wurtzite aluminum nitride, zinc–vacancy defect pair (Zn_{Al}–Vac_{Al}), charge 0, spin 1, about Cs symmetry, nucleus: N with 3 Al at 1.89 Å, with the most spin / HSE (remark: the ground state is unsure; may be spin-contaminated) / principal component of A(¹⁴N) with the smallest absolute value: -5.80 MHz / principal component of A(¹⁴N) with the second-largest magnitude: -6.02 MHz / A(¹⁴N) principal value (largest in magnitude): 51.1 MHz / core polarisation term of the ¹⁴N isotropic HFCC: -18.9 MHz